compound	symmetry	system	functional	work function [eV]
MgZn2-type ZrRu$_{2}$	-	(10$\bar{1}$0) surface	r2SCAN	3.83
ZrTiSb	I4/mmm	(001) surface	r2SCAN	3.20